When In₂AlPAs₂ (space group Cm, no. 8) is calculated with PET-OMAD-S (machine-learned potential), the softest optical mode frequency at q = 0 (negative if unstable) is 56.98 cm^-1.
We ran SevenNet-l3i5 (machine-learned potential) on Er₂In₂S (space group R-3m, no. 166) and found that its softest optical mode frequency at q = 0 (negative if unstable) is 43.60 cm^-1.
When BeZn₃Te₄ (space group P-43m, no. 215) (biaxially strained by +1.5% in the (001) plane) is calculated with GGA-PBEsol, the softest optical mode frequency at q = 0 (negative if unstable) is 50.87 cm^-1, the direction-averaged optical dielectric constant is 8.627, the mean long-wavelength refractive index is 2.937 and the optical birefringence (extraordinary minus ordinary) is -0.032.
When wurtz-stannite AgCd₂GaSe₄ (space group Pmn2₁, no. 31) is calculated with r²SCAN, the softest optical mode frequency at q = 0 (negative if unstable) is 29.23 cm^-1.
When NaIF₆ (space group R-3, no. 148) is calculated with PET-MAD-S 1.6+D3(BJ) (machine-learned potential), the softest optical mode frequency at q = 0 (negative if unstable) is 55.02 cm^-1.
When Rb₂HgSe (space group Fm-3m, no. 225) is calculated with SevenNet-0 (machine-learned potential), the softest optical mode frequency at q = 0 (negative if unstable) is 39.29 cm^-1.
We ran r²SCAN on CrVCoSi (space group F-43m, no. 216) and found that its softest optical mode frequency at q = 0 (negative if unstable) is 244.7 cm^-1.
When IrRhPt₁₀ (space group I4/mmm, no. 139) (P = 3 GPa) is calculated with r²SCAN, the softest optical mode frequency at q = 0 (negative if unstable) is 50.06 cm^-1.
When ordered Ag₂PdGa₀.₅Al₀.₅ (space group P-6m2, no. 187) is calculated with SevenNet-l3i5 (machine-learned potential), the softest optical mode frequency at q = 0 (negative if unstable) is 55.98 cm^-1.
When ordered Cd₀.₅Mg₀.₅Se₀.₂₅S₀.₇₅ (space group C2, no. 5) is calculated with GGA-PBEsol, the softest optical mode frequency at q = 0 (negative if unstable) is 59.82 cm^-1, the direction-averaged optical dielectric constant is 5.255 and the mean long-wavelength refractive index is 2.292.
We ran GGA-PBEsol on RbNa2Sc3Se6 (space group Cm) and found that its softest optical mode frequency at q = 0 (negative if unstable) is 79.97 cm^-1, its direction-averaged optical dielectric constant is 7.119 and its mean long-wavelength refractive index is 2.668.
We ran PET-MAD-S 1.6 (machine-learned potential) on RbSrH₂F (space group P4/mmm, no. 123) and found that its softest optical mode frequency at q = 0 (negative if unstable) is -26.81 cm^-1.